Calculated properties

Crystal  Space group  Method  Calculated direct band gap [eV]
LiZnP  P4/nmm  HSE06 hybrid DFT  2.06
KLuSe2  R-3m  r2SCAN+rVV10  3.26